Computed values

r²SCAN run on Sb_Si at the Σ11 (113)[1-10] symmetric tilt grain boundary in CaF2-type CoSi2, substitutional at a Si site 1.4 Å from the GB plane, one solute per 0.94 nm² (remark: not checked against measurements) finished: segregation energy from a substitutional site in bulk CoSi2 (negative if bound) = -0.61 eV